Simulation summary

Within LAK with a full core hole on r2SCAN geometries, an O atom (of a hydroxyl; neighbours Zn at 2.13 Å (which has 5 O), In at 2.21 Å (5 O), In at 2.49 Å (6 O); H at 0.970 Å; 0.97 Å from the defect) at interstitial H (charge +1; as a hydroxyl; nearest metals Zn at 2.4 Å, Zn at 2.5 Å, In at 2.6 Å, In at 2.8 Å and Ga at 3.3 Å) in amorphous phase of InGaZnO₄ (3 K/ps quench) (smeared by 1 eV, energy axis anchored to the peak position measured for ZnO) (remark: such values missed their lab check; a learned potential made the glass) is found to have a photon energy at which the O K-edge absorption cross section first reaches 0.25 Mb of 533.07 eV, an O K-edge XAS centroid (528–548 eV) of 539.03 eV, an O K-edge XANES peak energy (peak 1 of 2) of 535.2 eV and an O K-edge NEXAFS peak energy (2nd peak out of 2) of 538.8 eV.

The mean spectrum of 8 random O atoms in amorphous InGaZnO_x (In/Ga/Zn molar ratio 5/1/3) (melt-quench model no. 3, without defects, 1 eV smearing, energy calibration from the experimental ZnO peak position) was studied in r2SCAN with half a core hole (remark: such values missed their lab check; a learned potential made the glass), where its photon energy at which the O K-edge absorption cross section first reaches 0.25 Mb equals 531.58 eV, its O K-edge XAS centroid (528–548 eV) equals 538.78 eV, its O K-edge XANES peak energy (peak 1 of 2) equals 533.7 eV and its O K-edge NEXAFS peak energy (2nd peak out of 2) equals 539.3 eV.

An O atom (neighbours In at 2.10 Å (which has 6 O), In at 2.12 Å (5 O), In at 2.14 Å (6 O)) in amorphous InGaZnO_x (In/Ga/Zn molar ratio 3/1/1) (melt-quench model no. 3, without defects, 1 eV smearing, energy calibration from the experimental ZnO peak position) was studied in LAK with a full core hole on r2SCAN geometries (remark: such values missed their lab check; a learned potential made the glass), where its photon energy at which the O K-edge absorption cross section first reaches 0.25 Mb equals 531.23 eV, its O K-edge XAS centroid (528–548 eV) equals 538.20 eV, its O K-edge XANES peak energy (peak 1 of 2) equals 533.2 eV and its O K-edge NEXAFS peak energy (2nd peak out of 2) equals 535.5 eV.

Within LAK with a full core hole on r2SCAN geometries, an O atom (neighbours Ga at 1.92 Å (which has 5 O), In at 2.12 Å (5 O), In at 2.22 Å (5 O), In at 2.43 Å (6 O)) in amorphous InGaZnO_x (In/Ga/Zn molar ratio 10/1/1) (melt-quench model no. 2, without defects, 1 eV smearing, energy calibration from the experimental ZnO peak position) (remark: such values missed their lab check; a learned potential made the glass) is found to have a photon energy at which the O K-edge absorption cross section first reaches 0.25 Mb of 531.98 eV, an O K-edge XAS centroid (528–548 eV) of 538.10 eV, an O K-edge XANES peak energy (peak 1 of 2) of 534.7 eV and an O K-edge NEXAFS peak energy (2nd peak out of 2) of 538.3 eV.

An O atom (neighbours Ga at 1.87 Å (which has 4 O), Ga at 1.97 Å (4 O), Zn at 2.05 Å (6 O), Zn at 2.06 Å (4 O)) in amorphous InGaZnO_x (In/Ga/Zn molar ratio 2/1/2) (melt-quench model no. 3, without defects, 1 eV smearing, energy calibration from the experimental ZnO peak position) was studied in LAK with a full core hole on r2SCAN geometries (remark: such values missed their lab check; a learned potential made the glass), where its photon energy at which the O K-edge absorption cross section first reaches 0.25 Mb equals 533.24 eV, its O K-edge XAS centroid (528–548 eV) equals 538.66 eV, its O K-edge XANES peak energy (peak 1 of 3) equals 535.4 eV, its O K-edge NEXAFS peak energy (2nd peak out of 3) equals 538.9 eV and its energy position of peak 3 of 3 in the O K-edge absorption spectrum equals 546.1 eV.

An O atom (of a hydroxyl; neighbours Zn at 1.97 Å (which has 4 O), In at 2.14 Å (5 O); H at 0.970 Å; 0.97 Å from the defect) at interstitial H (charge +1; as a hydroxyl; nearest metals Zn at 2.5 Å, Zn at 2.5 Å, In at 2.7 Å, Ga at 2.9 Å and Zn at 3.0 Å) in amorphous In-Ga-Zn oxide (In:Ga:Zn = 1:3:6) (1 eV broadening, energy scale calibrated to ZnO's measured peak) was studied in LAK with a full core hole on r2SCAN geometries (remark: such values missed their lab check; a learned potential made the glass; the structure isn't a minimum in HSE06), where its photon energy at which the O K-edge absorption cross section first reaches 0.25 Mb equals 533.15 eV, its O K-edge XAS centroid (528–548 eV) equals 538.98 eV, its O K-edge XANES peak energy (peak 1 of 2) equals 535.5 eV and its O K-edge NEXAFS peak energy (2nd peak out of 2) equals 538.2 eV.

Within r2SCAN with a full core hole, an O atom (neighbours Ga at 1.85 Å (which has 4 O), In at 2.08 Å (5 O), In at 2.19 Å (4 O); 3.57 Å from the defect) at an O vacancy (charge 0; the missing O was bonded to 1 In, 1 Ga and 2 Zn; nearest metals Zn at 1.6 Å, In at 1.9 Å, Zn at 2.3 Å, Ga at 2.5 Å and Zn at 3.2 Å) in amorphous InGaZnO_x (In/Ga/Zn molar ratio 1/1/2) (smeared by 1 eV, energy axis anchored to the peak position measured for ZnO) (remark: such values missed their lab check; a learned potential made the glass; it may ionize in a larger cell; includes a lasting rearrangement of the glass) is found to have a photon energy at which the O K-edge absorption cross section first reaches 0.25 Mb of 531.68 eV, an O K-edge XAS centroid (528–548 eV) of 538.21 eV, an O K-edge XANES peak energy (peak 1 of 3) of 533.9 eV, an O K-edge NEXAFS peak energy (2nd peak out of 3) of 537.2 eV and an energy position of peak 3 of 3 in the O K-edge absorption spectrum of 543.5 eV.

An O atom (neighbours Zn at 1.91 Å (which has 4 O), In at 2.06 Å (5 O), In at 2.20 Å (6 O), Zn at 2.26 Å (5 O)) in amorphous InGaZnO_x (In/Ga/Zn molar ratio 5/1/6) (melt-quench model no. 2, without defects, 1 eV smearing, energy calibration from the experimental ZnO peak position) was studied in r2SCAN with half a core hole (remark: such values missed their lab check; a learned potential made the glass), where its photon energy at which the O K-edge absorption cross section first reaches 0.25 Mb equals 531.03 eV, its O K-edge XAS centroid (528–548 eV) equals 538.72 eV, its O K-edge XANES peak energy (peak 1 of 4) equals 534.6 eV, its O K-edge NEXAFS peak energy (2nd peak out of 4) equals 537.6 eV, its energy position of peak 3 of 4 in the O K-edge absorption spectrum equals 540.7 eV and its energy of the 4th of 4 peaks in the oxygen K-edge X-ray absorption spectrum equals 543.7 eV.

An O atom (neighbours Ga at 1.85 Å (which has 4 O), Ga at 1.93 Å (4 O), Ga at 2.05 Å (5 O)) in amorphous In-Ga-Zn oxide (In:Ga:Zn = 1:3:2) (defect-free, quenched sample 2, 1 eV broadening, energy scale calibrated to ZnO's measured peak) was studied in r2SCAN with half a core hole (remark: such values missed their lab check; a learned potential made the glass), where its photon energy at which the O K-edge absorption cross section first reaches 0.25 Mb equals 532.66 eV, its O K-edge XAS centroid (528–548 eV) equals 538.95 eV, its O K-edge XANES peak energy (peak 1 of 2) equals 534.8 eV and its O K-edge NEXAFS peak energy (2nd peak out of 2) equals 537.7 eV.

Within LAK with a full core hole on r2SCAN geometries, an O atom (neighbours Ga at 1.97 Å (which has 5 O), Zn at 2.12 Å (5 O), In at 2.19 Å (5 O), In at 2.23 Å (6 O)) in amorphous InGaZnO_x (In/Ga/Zn molar ratio 4/1/1) (melt-quench model no. 4, without defects, 1 eV smearing, energy calibration from the experimental ZnO peak position) (remark: such values missed their lab check; a learned potential made the glass) is found to have a photon energy at which the O K-edge absorption cross section first reaches 0.25 Mb of 531.54 eV, an O K-edge XAS centroid (528–548 eV) of 538.40 eV, an O K-edge XANES peak energy (peak 1 of 4) of 532.9 eV, an O K-edge NEXAFS peak energy (2nd peak out of 4) of 535.8 eV, an energy position of peak 3 of 4 in the O K-edge absorption spectrum of 538.8 eV and an energy of the 4th of 4 peaks in the oxygen K-edge X-ray absorption spectrum of 544.6 eV.

Within r2SCAN with a full core hole, the O atom (of those within 4 Å) whose 1s level changes most at an O vacancy (charge 0) in amorphous InGaO_x (In/Ga = 3/1) (remark: such values missed their lab check; a learned potential made the glass; some sites may ionize in a larger cell; some sites aren't minima in HSE06; some sites include a lasting rearrangement of the glass) is found to have an arithmetic mean of the oxygen K-edge onsets of 14 sites (defined at 0.25 Mb, 1 eV spectral broadening, energy axis calibrated with the measured ZnO peak) of 531.30 eV, an oxygen K-edge X-ray absorption threshold, lowest of 14 sites, taken where the cross section reaches 0.25 Mb with 1 eV broadening and calibration against the measured peak of ZnO of 529.87 eV, an oxygen K-edge X-ray absorption threshold, highest of 14 sites, taken where the cross section reaches 0.25 Mb with 1 eV broadening and calibration against the measured peak of ZnO of 531.93 eV, a 1σ width of the distribution of O K-edge absorption onset energies over 14 sites of 0.53 eV, an onset energy of oxygen K-shell absorption (0.25 Mb crossing, 1 eV spectral broadening, calibrated with the measured ZnO peak, average of the 5 atoms with bonds to 2 In and 1 Ga) of 531.62 eV and an onset energy E_onset of the O K absorption edge at 0.25 Mb (average of the 4 sites with a first coordination shell of 3 In, 1 eV broadening, calibrated against the measured ZnO peak) of 530.83 eV.

An O atom (neighbours Ga at 1.85 Å (which has 5 O), In at 2.01 Å (5 O), In at 2.25 Å (6 O)) in amorphous InGaO_x (In/Ga = 1/1) (melt-quench model no. 1, without defects, 1 eV smearing, energy calibration from the experimental ZnO peak position) was studied in r2SCAN with a full core hole (remark: such values missed their lab check; a learned potential made the glass), where its photon energy at which the O K-edge absorption cross section first reaches 0.25 Mb equals 531.44 eV, its O K-edge XAS centroid (528–548 eV) equals 538.50 eV, its O K-edge XANES peak energy (peak 1 of 5) equals 534.1 eV, its O K-edge NEXAFS peak energy (2nd peak out of 5) equals 536.3 eV, its energy position of peak 3 of 5 in the O K-edge absorption spectrum equals 538.9 eV and its energy of the 4th of 5 peaks in the oxygen K-edge X-ray absorption spectrum equals 541.1 eV.

An O atom (neighbours Zn at 1.93 Å (which has 5 O), In at 2.12 Å (6 O), In at 2.15 Å (6 O), In at 2.27 Å (6 O)) in amorphous InZnO_x (In/Zn = 1/1) (melt-quench model no. 3, without defects, 1 eV smearing, energy calibration from the experimental ZnO peak position) was studied in LAK with a full core hole on r2SCAN geometries (remark: such values missed their lab check; a learned potential made the glass), where its photon energy at which the O K-edge absorption cross section first reaches 0.25 Mb equals 531.98 eV, its O K-edge XAS centroid (528–548 eV) equals 538.46 eV, its O K-edge XANES peak energy (peak 1 of 3) equals 533.6 eV, its O K-edge NEXAFS peak energy (2nd peak out of 3) equals 537.6 eV and its energy position of peak 3 of 3 in the O K-edge absorption spectrum equals 541.4 eV.

Within LAK with a full core hole on r2SCAN geometries, an O atom (neighbours In at 2.07 Å (which has 6 O), In at 2.11 Å (5 O), In at 2.12 Å (5 O)) in amorphous InGaZnO_x (In/Ga/Zn molar ratio 2/1/1) (melt-quench model no. 4, without defects, 1 eV smearing, energy calibration from the experimental ZnO peak position) (remark: such values missed their lab check; a learned potential made the glass) is found to have a photon energy at which the O K-edge absorption cross section first reaches 0.25 Mb of 531.20 eV, an O K-edge XAS centroid (528–548 eV) of 538.33 eV, an O K-edge XANES peak energy (peak 1 of 4) of 534.4 eV, an O K-edge NEXAFS peak energy (2nd peak out of 4) of 537.6 eV, an energy position of peak 3 of 4 in the O K-edge absorption spectrum of 539.7 eV and an energy of the 4th of 4 peaks in the oxygen K-edge X-ray absorption spectrum of 544.5 eV.

Within r2SCAN with half a core hole, an O atom (neighbours In at 2.05 Å (which has 4 O), In at 2.25 Å (6 O), In at 2.27 Å (6 O), Zn at 2.28 Å (4 O); 1.96 Å from the defect) at an O vacancy (charge +2; the missing O was bonded to 1 In and 3 Zn; nearest metals Zn at 1.9 Å, Zn at 2.1 Å, In at 2.2 Å, Zn at 2.5 Å and Zn at 3.6 Å) in amorphous In-Ga-Zn oxide (In:Ga:Zn = 1:1:4) (1 eV broadening, energy scale calibrated to ZnO's measured peak) (remark: such values missed their lab check; a learned potential made the glass) is found to have a photon energy at which the O K-edge absorption cross section first reaches 0.25 Mb of 530.83 eV, an O K-edge XAS centroid (528–548 eV) of 537.80 eV, an O K-edge XANES peak energy (peak 1 of 3) of 533.0 eV, an O K-edge NEXAFS peak energy (2nd peak out of 3) of 534.4 eV and an energy position of peak 3 of 3 in the O K-edge absorption spectrum of 537.4 eV.

An O atom (neighbours In at 2.05 Å (which has 5 O), In at 2.09 Å (5 O), In at 2.17 Å (5 O); 2.78 Å from the defect) at an O vacancy (charge +2; the missing O was bonded to 4 In; nearest metals In at 2.1 Å, In at 2.2 Å, In at 2.9 Å, In at 3.0 Å and In at 3.9 Å) in amorphous In2O3 (1 eV broadening, energy scale calibrated to ZnO's measured peak) was studied in r2SCAN with half a core hole (remark: such values missed their lab check; a learned potential made the glass), where its photon energy at which the O K-edge absorption cross section first reaches 0.25 Mb equals 531.09 eV, its O K-edge XAS centroid (528–548 eV) equals 538.24 eV, its O K-edge XANES peak energy (peak 1 of 2) equals 533.2 eV and its O K-edge NEXAFS peak energy (2nd peak out of 2) equals 537.4 eV.

An O atom (neighbours Ga at 1.83 Å (which has 4 O), Ga at 2.02 Å (4 O), Zn at 2.12 Å (4 O), In at 2.14 Å (5 O); 1.69 Å from the defect) at an O vacancy (charge +2; the missing O was bonded to 1 In, 1 Ga and 2 Zn; nearest metals Ga at 1.9 Å, In at 2.4 Å, Zn at 2.4 Å, Zn at 2.9 Å and Zn at 3.0 Å) in amorphous In-Ga-Zn oxide (In:Ga:Zn = 3:1:2) (1 eV broadening, energy scale calibrated to ZnO's measured peak) was studied in r2SCAN with a full core hole (remark: such values missed their lab check; a learned potential made the glass; includes a lasting rearrangement of the glass), where its photon energy at which the O K-edge absorption cross section first reaches 0.25 Mb equals 532.68 eV, its O K-edge XAS centroid (528–548 eV) equals 538.94 eV, its O K-edge XANES peak energy (peak 1 of 3) equals 535.5 eV, its O K-edge NEXAFS peak energy (2nd peak out of 3) equals 540.7 eV and its energy position of peak 3 of 3 in the O K-edge absorption spectrum equals 547.3 eV.

The O atom (of those within 4 Å) whose 1s level changes most at an O vacancy (charge +2) in non-crystalline Ga₂O₃ was studied in LAK with a full core hole on r2SCAN geometries (remark: such values missed their lab check; a learned potential made the glass; some sites aren't minima in HSE06; some sites include a lasting rearrangement of the glass), where its arithmetic mean of the oxygen K-edge onsets of 16 sites (defined at 0.25 Mb, 1 eV spectral broadening, energy axis calibrated with the measured ZnO peak) equals 532.69 eV, its oxygen K-edge X-ray absorption threshold, lowest of 16 sites, taken where the cross section reaches 0.25 Mb with 1 eV broadening and calibration against the measured peak of ZnO equals 532.08 eV, its oxygen K-edge X-ray absorption threshold, highest of 16 sites, taken where the cross section reaches 0.25 Mb with 1 eV broadening and calibration against the measured peak of ZnO equals 533.18 eV, its 1σ width of the distribution of O K-edge absorption onset energies over 16 sites equals 0.32 eV, its mean O K-edge centroid energy for 16 sites (528–548 eV window, 1 eV broadening, calibrated against the experimental ZnO peak) equals 538.80 eV and its centre of gravity of the oxygen K-edge X-ray absorption from 528 to 548 eV, with 1 eV broadening and the energy scale set by the measured ZnO peak, smallest of 16 site values equals 538.42 eV.

Within LAK with a full core hole on r2SCAN geometries, an O atom (neighbours Ga at 1.90 Å (which has 4 O), In at 2.15 Å (6 O), In at 2.25 Å (5 O)) in amorphous InGaZnO_x (In/Ga/Zn molar ratio 1/2/1) (melt-quench model no. 3, without defects, 1 eV smearing, energy calibration from the experimental ZnO peak position) (remark: such values missed their lab check; a learned potential made the glass) is found to have a photon energy at which the O K-edge absorption cross section first reaches 0.25 Mb of 531.76 eV, an O K-edge XAS centroid (528–548 eV) of 538.13 eV, an O K-edge XANES peak energy (peak 1 of 2) of 533.5 eV and an O K-edge NEXAFS peak energy (2nd peak out of 2) of 538.4 eV.